First-principles data

Formula; Case; Functional; Remark; Initial-state Zn 1s binding-energy shift (relative to its element's mean in the defect-free film) [eV]; Initial-state Zn 1s binding-energy shift (relative to the same atom without the defect) [eV]
amorphous InGaZnO4 of low density (5.53 g/cm³); "Zn atom (bonded to 4 O; 3.56 Å from the defect) at an O vacancy holding one H (charge -1; as H on metal; the missing O was bonded to 2 In, 1 Ga and 1 Zn; nearest metals Zn at 1.9 Å, Ga at 2.0 Å, In at 2.6 Å, In at 2.8 Å and Ga at 3.2 Å)"; r2SCAN; "not checked against measurements; a learned potential made the glass; metals trap two of the electrons, and in HSE06 such forms are almost never as stable as charge +1; without the cell's charged background, about 0.2 eV higher per unit of positive charge; with the core hole its sign may differ"; 0.03; 0.05